* water-induced Sc–O bond scission in aqueous Sc(OH)2(H2O)-OSc(OH)2(H2O) (a molecular model of Sc2O3), 3 extra explicit H2O, pure water, hydrolysis reaction: ωB97M-V/C-PCM//B3LYP-D4 (remark: this method missed its lab check; the metal has fewer neighbors than in many solids, so may react far more easily than its film; the metal may hold too few waters; ωB97M-V's barriers on metals are below measured ones; forms with a further bridge, which can be much lower, were left out) activation free energy at 25 °C (largest rise from the reactants or any earlier minimum) 38.6 kJ/mol, common logarithm of the transition-state theory (TST) rate per bond per second in pure water at 25 °C 6.0
* Ga_i near the a-Al2O3/a-InGaZn4O7 interface, 4.7 Å into the amorphous Al2O3 from interface 1, bonded to 5 O at charge +3, bonded to 1 Al + 2 O at charge +1: HSE06 (remark: one site in one model; a metastable level; not converged with the cell's size; this method missed its lab check; includes rebonding) E − E_V of amorphous InGaZn4O7 for the vertical +1 → +2 transition 0.47 eV, E_relax after vertical transition (+1 → +2) 1.67 eV, configuration coordinate displacement ΔQ for the +2/+1 transition 4.1 amu^½ Å
* W [Pm-3n], La on W's site, the lowest of the inequivalent sites: r²SCAN partial charge on lanthanum from Bader analysis 0.63 e, La site moment, m(La) 0 μB, Ω_rel 10.3 Å3, nearest La–W separation 2.61 angstrom
* α-Al2O3 [R-3c], vanadium incorporated on the aluminum sublattice, in the q = +2 charge state: r2SCAN + T-matrix (remark: not checked against measurements; the defect's scattering is probably a little low; a charged defect's resonance can depend on the cell's size) minimum resonant phonon-scattering frequency, sharp or broad, from the phase shifts δ(ω) 6.1 THz